Simulation summary

crystal  case  functional  remark  result
In vacancy in the interface region of HfO$_2$ on In-terminated InAs(001)  site bound to 2 As and 3 O in InAs, 0.2 Å from interface 2, where its lower cation-terminated (001) face meets HfO$_2$  HSE  one site in one model; the carrier is trapped on other atoms nearby; the defect moves or rebonds away from this site; this method missed its lab check  A$_{iso}$(115In) of the atom with the highest spin population, q = 0 2645.4 MHz
interstitial In atom in the vicinity of the a-Al$_2$O$_3$/a-InGa$_3$Zn$_2$O$_8$ interface  interface 1, 1.7 Å into a-InGa$_3$Zn$_2$O$_8$, charge +3: bonded to 5 O, charge +1: bonded to 3 O + 1 Zn  HSE  one site in one model; this method missed its lab check  A$_{iso}$(115In) of the atom with the highest spin population, q = +2 7314.0 MHz
As vacancy in the interface region of Al$_2$O$_3$ on As-terminated In$_{0.5}$Ga$_{0.5}$As(001)  6.8 Å into the In$_{0.5}$Ga$_{0.5}$As from interface 1, the upper As-terminated (001) face of In$_{0.5}$Ga$_{0.5}$As against Al$_2$O$_3$, site bonded to 2 Ga + 2 In  HSE  one site in one model; this method missed its lab check  A$_{iso}$(115In) of the atom with the highest spin population, q = +2 643.1 MHz